First-principles data

| Compound | Space group | Method | Remark | Enthalpy of mixing ΔH_mix from the I4/mmm end members BaGe3 and BaSn3 [meV per atom] |
|---|---|---|---|---|
| tetragonal BaSn2Ge (barium tin germanide) | I-42m, No. 121 | r²SCAN+SOC | doubtful: it includes the strain energy of another functional's geometry | 21.23 |